{"compound": "bare a-Al2O3", "system": "recoil ejection of Al from the surface, kick along the outward normal to the Al atom, which has 4 Al-O bonds to the surface and lies 1.23 Å below the highest atom, 1.11 nm² cell at 0 K", "method": "r2SCAN molecular dynamics", "remark": "not checked against measurements; it probably comes clear as an ion, and the cost of making it neutral is counted; a learned potential made the glass", "threshold recoil energy [eV]": 19.1, "ratio of the threshold recoil energy to the frozen-atom removal energy": 1.25}
{"compound": "C-type O3Y2", "system": "complex formed by a N dopant on an O site and a Si dopant on an Y site (N_O–Si_Y), charge +3, C1 symmetry, atom: the defect's Si, with 3 O and 1 N as neighbours", "method": "r2SCAN", "single-atom (Einstein) wavenumber (stiffest axis, with all other atoms held) [cm-1]": 670, "single-atom (Einstein) wavenumber (middle axis, with all other atoms held) [cm-1]": 614, "single-atom (Einstein) wavenumber (softest axis, with all other atoms held) [cm-1]": 543}
{"compound": "additional H atom in a-W64B20N16", "system": "mean over cells, without zero-point energy", "method": "r2SCAN", "remark": "not checked against measurements; a learned potential made the glass", "solution energy at the most stable site (per atom, from H2 gas) [eV]": -0.07}
{"compound": "4H-CSi", "system": "complex formed by antisite Si on the C sublattice and a vanadium dopant on a Si site, 4H polytype, charge +3, on the C site with 4 Si at 1.88 to 1.90 Å, atom: V with 5 C at 2.08 to 2.69 Å and 6 Si at 2.20 to 2.59 Å, part of the defect", "method": "r2SCAN", "Bader charge of V (ground state) [e]": 0.79}
{"compound": "monoclinic O2Zr", "space_group": "P21/c", "system": "complex formed by a Cl dopant on an O site and the H interstitial (Cl_O–H_i), charge -1, spin 1/2, on the O site with 3 Zr at a mean 2.09 Å, about C1 symmetry, nucleus: Zr with 7 O at 2.05 to 2.28 Å, 3.17 Å from the atom with the most spin", "method": "r2SCAN on HSE06 geometries", "remark": "hardly checked against measurements for such a metal; the orbital term is left out, and may be large; the isotropic part lacks core polarization; in a test radical the isotropic part was over 25% off the all-electron value", "axial ⁹¹Zr hyperfine coupling b (A∥ = a + 2b) [MHz]": -4.35}
{"compound": "Cu", "space_group": "Fm-3m", "system": "ordered alloy with phosphorus at a site fraction x = 1/16 on the copper sublattice, neutral Cu15P cell of symmetry Im-3m, in tension along [110], other stresses relaxed", "method": "r2SCAN", "true tensile stress (at 10% tensile strain) [GPa]": 4.00}
{"compound": "fluorinated m-ZrO2(-111), F areal density 18.0 × 10¹⁴ cm⁻²", "system": "top Zr atom (originally bonded to 6 F; already out on the surface, 6.4 Å from its lattice site) carrying 1 tfac (the surface has 1 F fewer; tfac = trifluoroacetylacetonate), in a rebuilt form of the surface, 1.33 nm² cell", "method": "r2SCAN+rVV10", "remark": "the surface has many rebuilt forms, and lower ones may exist; the surface is metastable, as it has a lower form", "Bader charge of the Zr atom [e]": 2.82, "total Bader charge of the ligands [e]": -0.54, "outward displacement of the Zr atom [Å]": -0.13, "length of the Zr atom's shortest bond to the surface [Å]": 2.07, "number of the Zr atom's remaining bonds to the surface": 3}
{"compound": "HfO4Si", "space_group": "I41/amd", "system": "complex formed by antisite Si on the Hf sublattice and the H interstitial (Si_Hf–H_i), charge +2, spin 1/2, about C1 symmetry, nucleus: O with 1 Si at 1.67 Å and 1 Hf at 2.15 Å, with the most spin", "method": "r2SCAN on HSE06 geometries", "remark": "in a test radical the isotropic part was over 25% off the all-electron value", "isotropic ¹⁷O hyperfine coupling a [MHz]": -81.0, "axial ¹⁷O hyperfine coupling b (A∥ = a + 2b) [MHz]": -99.9}
{"compound": "aqueous conversion of [Hf(C4H3O5)(OH)(H2O)3] (capped octahedral, singlet, ligand bound by 1 alcohol O and 2 carboxyl O) to [Hf(C4H4O5)(OH)2(H2O)2] (pentagonal bipyramidal, singlet, ligand bound by 1 alcohol OH and 2 carboxyl O, protonated at coordinated alcohol O)", "system": "balanced by liquid water; ligand, in any protonation state: L-malate", "method": "ωB97M-V/SMD//B3LYP-D4 with 12 explicit outer waters and a learned potential's vibrations", "remark": "not checked against measurements; unsure by about 10 kJ/mol", "standard Gibbs energy change at 25 °C [kJ/mol]": 17.0}
{"compound": "Bi/W(100) (single adatom)", "method": "transition-state theory on RPBE with r2SCAN+rVV10's prefactor", "remark": "the same calculation in r2SCAN+rVV10 missed its lab check on barriers", "rate per path of hopping in the easiest direction (25 °C) [s⁻¹]": 0.16, "rate per path of hopping in the easiest direction (100 °C) [s⁻¹]": 70, "rate per path of hopping in the easiest direction (250 °C) [s⁻¹]": 75000, "rate per path of hopping in the easiest direction (400 °C) [s⁻¹]": 3.6e+06}
{"compound": "bilayer of H-MoSTe (Te-Mo-S from the bottom) on H-MoSTe (S-Mo-Te from the bottom) in AbA BaB stacking", "system": "sites lettered from the bottom, anions in capitals", "method": "HSE06 on r2SCAN+rVV10 geometries", "remark": "not checked against measurements", "computed band gap [eV]": 1.34}
{"compound": "gas-phase abstraction V(N(CH3)2)4 + CH3 → V(CH3NCH2)(N(CH3)2)3 + CH4", "method": "ωB97M-V//ωB97X-D3(BJ)", "remark": "this method missed its lab check on activation energies", "activation enthalpy at 298 K (from separated reactants, triplet path) [kJ/mol]": 29.4}
{"compound": "pristine TiN(100)", "system": "N atom (in C6H18N3Zr; bonded to 2 C and Zr, and to Ti of the surface; one of 2 alike) of the adsorbed product of the step Zr(NMe2)4 → Zr(NMe2)3* + NMe2*, coverage 0.86 per nm²", "method": "r2SCAN on r2SCAN+rVV10 geometries", "remark": "the program warned about the relaxation's electronic state; the product may have lower forms", "Bader charge of N (ground state) [e]": -1.33}
{"compound": "transition state 1 in the aqueous-phase Si–O scission of the SiO2 model cluster Si(OH)2F-OSi(OH)3 by HF", "system": "4 further explicit waters, etchant at 1 mol/L, associative path; at this point: Si-F forms", "method": "B3LYP-D4/C-PCM", "Si-O distance (bond to the leaving group) [Å]": 1.630, "magnitude of the imaginary frequency [cm-1]": 188, "Si-F distance (forming bond) [Å]": 2.238, "angle between the forming bond and the bond to the leaving group [degrees]": 85}
{"compound": "Al diffusion along the Rh(111)/N-terminated TiN(111) coincidence interface", "system": "matched at 16:13 surface cells, rotated by 13.9°, TiN strained by -0.4% and -0.4%", "method": "RPBE", "remark": "the same calculation in r2SCAN missed its lab check; an idealized interface", "segregation energy from its most stable site in bulk Rh (negative if bound) [eV]": -0.21}
{"compound": "pristine In0.5Ga0.5As(110)", "system": "surface In atom (bonded to 3 As, and to F of the adsorbate; 0.4 Å below the adsorbate-free surface's top heavy atom) beside reacted NF3 (split into F2N (on As) and F (on Ga and In)), coverage 0.69 per nm²", "method": "r2SCAN ΔSCF on r2SCAN+rVV10 geometries", "remark": "its lab check passed, but had no case like this; the alloy is an ordered stand-in; its calibration, in a metal, may not carry over; other products may be lower", "core-level In 3d5/2 binding energy (from the vacuum level of the adsorbate-free surface, calibrated to one measured line) [eV]": 449.34}
{"compound": "a 4-atom Pd cluster on bare TiC(100)", "system": "lowest form found, unreacted with the surface", "method": "PBEsol", "remark": "the same calculation in r2SCAN+rVV10 missed its lab check", "binding energy per atom against isolated adatoms (positive if bound) [eV]": 0.43, "energy to detach one atom as an isolated adatom [eV]": 0.72, "energy per atom relative to the bulk metal [eV]": 0.43, "binding energy per atom against free atoms (positive if bound) [eV]": 4.01, "energy to split into adsorbed clusters of 2 and 2 atoms [eV]": 0.77}
{"compound": "dissociation of adsorbed RhO(acac) into adsorbed RhO and adsorbed acetylacetonate on the (100) surface of Rh", "system": "acac: acetylacetonate", "method": "rev-vdW-DF2", "remark": "this method missed its lab check", "activation barrier from the adsorbed reactant [eV]": 0.72}
{"compound": "C2H5 on PF3-precovered Ir(111) (2.9 PF3/nm²)", "system": "1.03 nm² cell", "method": "rev-vdW-DF2", "shortest bond from adsorbate C to surface Ir [Å]": 2.14, "longest C-H bond length within the adsorbate [Å]": 1.11, "C-C bond length within the adsorbate [Å]": 1.52}
{"compound": "cubic AsB", "space_group": "F-43m", "system": "Cr dopant on a B site (Cr_B), net spin 3 μB at charge 0 and 4 μB at charge -1", "method": "DD-r2SCAN", "remark": "from an extrapolated curve; such barriers missed their lab check, and real ones can be far lower", "classical capture barrier from the configuration-coordinate curves (electron capture at charge 0) [eV]": 0.69, "classical capture barrier from the configuration-coordinate curves (hole capture at charge -1) [eV]": 2.00}
{"compound": "rutile O2Sn", "system": "complex formed by an In dopant on a Sn site and an In dopant on a Sn site (In_Sn–In_Sn), charge 0, spin 1, about Cs symmetry", "method": "PBEsol on HSE06 geometries", "remark": "not a gapped ground state in this method", "net spin on all the In atoms [electrons]": -0.01, "net spin on all the O atoms [electrons]": 2.05, "net spin on all the Sn atoms [electrons]": -0.04}
{"compound": "otherwise clean Ge(001)-2×1", "system": "reaction SH* → S* + H* (decomposition of an adsorbed fragment; the group's H moves to a surface Ge atom that is bonded to its site, and its S atom bonds to a surface Ge atom that is two bonds from its site) at neighbouring atoms of two dimers in one row (Ge-SH and Ge-H), 2.56 nm² cell", "method": "HSE06-D3(BJ)//r2SCAN+rVV10", "remark": "not checked against measurements; a state with two lone dangling bonds may have a lower, spin-polarized form", "reaction energy [eV]": 0.45}
{"compound": "clean Mo(110) surface", "system": "band of the bend of SiH bonded to three Mo (the lower in wavenumber of 2 such; one mode per cell) at the reacting site before the step Cl* + SiH3* → SiH3Cl (earlier: SiH3Cl dissociates at its bond to Cl), 1.1 nm² cell", "method": "r2SCAN+rVV10", "remark": "such values missed their lab check in r2SCAN+rVV10", "harmonic wavenumber [cm-1]": 492}
{"compound": "non-crystalline In-Ga oxide of metal composition In:Ga = 3:1", "system": "O atom (bonded to 2 In and 2 Ga at 1.93 to 2.27 Å), defect-free, quenched sample 8", "method": "LAK on r2SCAN geometries", "remark": "such values missed their lab check; a learned potential made the glass", "quadrupole coupling C_Q of ¹⁷O [MHz]": 0.99}
{"compound": "amorphous Ga2O3", "system": "O atom (bonded to 3 Ga; 3.63 Å from the defect) at interstitial H (charge +1; as a hydroxyl; nearest metals Ga at 2.4 Å, Ga at 2.5 Å, Ga at 2.7 Å, Ga at 3.0 Å and Ga at 3.5 Å)", "method": "r2SCAN", "remark": "such values missed their lab check; a learned potential made the glass; includes a lasting rearrangement of the glass", "quadrupole coupling C_Q of ¹⁷O [MHz]": 5.37, "field-gradient asymmetry η": 0.28}
{"compound": "HCOOH* dissociation to HCOO* and H* on the Ru(0001) surface at a Cp precoverage of 1.3 nm⁻²", "system": "1.59 nm² cell", "method": "r2SCAN+rVV10//rev-vdW-DF2", "remark": "the same calculation in rev-vdW-DF2 missed its lab check on clean surfaces' barriers", "activation barrier from the adsorbed reactant [eV]": 0.20, "reverse activation barrier from the separately adsorbed products [eV]": 1.59}
{"compound": "splitting of Hf(OH)3-OHf(OH)3 (model cluster for HfO2) at its Hf–O bond by the HF2⁻ anion together with the NH4⁺ cation in aqueous medium", "system": "3 further explicit waters, etchant at 1 mol/L, its parts already together, a path on which the metal first binds the new group", "method": "ωB97M-V/SMD//B3LYP-D4", "remark": "this method missed its lab check; no saddle was found, so a constrained structure stands in for it; includes the metal's uptake of water; the metal may hold too few waters; forms with a further bridge, which can be much lower, were left out", "Gibbs energy of the first transition state relative to the separated reactants (Hf-F forms, 25 °C) [kJ/mol]": -77.7}
{"compound": "pristine (001) facet of C54-type TiSi2", "system": "surface Ti atom (bonded to 8 Si, and to F of the adsorbate; level with the adsorbate-free surface's top heavy atom) beside intact adsorbed octafluorocyclobutane, coverage 0.64 per nm²", "method": "r2SCAN ΔSCF on r2SCAN+rVV10 geometries", "remark": "its lab check passed, but had no case like this; the thin slab distorts; the surface is metastable, as it has a lower form; at best metastable, as a reacted form is lower", "core-level Ti 2p3/2 binding-energy shift (relative to the substrate's own line) [eV]": 0.49, "initial-state part of the Ti 2p3/2 shift (relative to the substrate's own line) [eV]": 0.87, "final-state (screening) part of the Ti 2p3/2 shift (relative to the substrate's own line) [eV]": -0.38}
{"compound": "the aqueous cleavage of the Ti-O bond of Ti(OH)3-OTi(OH)3 (a cluster model of TiO2) by HF2⁻", "system": "6 further explicit waters, etchant at 1 mol/L, a path on which the metal first binds the new group", "method": "ωB97M-V/C-PCM//B3LYP-D4", "remark": "this method missed its lab check; includes the metal's uptake of water; the metal may hold too few waters; forms with a further bridge, which can be much lower, were left out", "Gibbs energy of the product complex relative to the separated reactants (25 °C) [kJ/mol]": -27.8}
{"compound": "non-crystalline Ga-Zn oxide of metal composition Ga:Zn = 2:1", "system": "O atom (bonded to 3 Ga and 1 Zn at 1.88 to 2.20 Å), defect-free, quenched sample 5", "method": "LAK on r2SCAN geometries", "remark": "such values missed their lab check; a learned potential made the glass", "quadrupole coupling C_Q of ¹⁷O [MHz]": 3.32}
{"compound": "a-HfO2 on a-InGaZnO4", "system": "In atom (bonded to 3 O at 2.11 to 2.25 Å and 1 Ga at 2.64 Å; 3.3 Å from the defect's centre; 6.2 Å into the amorphous InGaZnO4 from the other interface) at an O vacancy with added 2 H (charge +2; 5.1 Å into the amorphous InGaZnO4 from the interface) in a stack", "method": "HSE06 ΔSCF", "remark": "atoms' shifts narrowly missed their lab check; one small model of the interface; includes a wider rearrangement of the stack; the passivant doesn't stay bonded at the defect", "core-level In 3d binding-energy shift (relative to the same atom without the defect) [eV]": 0.41}
{"compound": "reconstructed, unterminated β-Si3N4(0001) slab", "system": "one impact of a neutral 5 eV Cl atom, incident along the normal, on a line that passes 1.78 Å from N 0.8 Å below the top and 0.46 Å from Si 1.9 Å below the top, slab at 0 K", "method": "RPBE on r2SCAN geometries", "remark": "not checked against measurements; one trajectory, not a mean", "lasting energy change (of the relaxed slab holding the Cl and whatever left it, at rest, over the untouched slab and the free projectile) [eV]": -2.81}